Crystal; Space group; Functional; Remark; Result
rhombohedral RhPt; R-3m, No. 166; GGA-PBEsol; -; "lattice constant a 2.726 Å; lattice constant c 13.31 Å; density 17.33 g/cm³; mean distance to the nearest neighbour 2.720 Å; shortest distance from Rh to its first shell of neighbours 2.720 Å; longest distance from Rh to its first shell of neighbours 2.726 Å"
rhombohedral CaCo3VO8; R-3m, No. 166; PBE+U; -; "lattice constant a 5.649 Å; lattice constant c 16.62 Å"
cubic In4CN3; Pm-3m, No. 221; GGA-PBEsol; -; "density of states within about 0.2 eV of the Fermi level 0.326 states/eV per atom; shear modulus (Hill average) 93.90 GPa; Young's modulus (Hill average) 237.4 GPa; elastic constant C11 273.1 GPa; elastic constant C12 114.9 GPa; elastic constant C44 105.3 GPa"
LiIn; Pm-3m; MACE-MPA-0 (machine-learned potential); without LO-TO splitting; highest zone-center phonon 281 cm⁻¹